First-principles data

SrLaTa₂O₃N₃ [P1]
functional: r2SCAN
remark: signs depend on the cell's orientation
r33^ion: 41.1 pm/V
r31^ion: -26.2 pm/V
r42^ion: 17.6 pm/V
r23^ion: 15.6 pm/V
r51^ion: 14.1 pm/V
r13^ion: 11.4 pm/V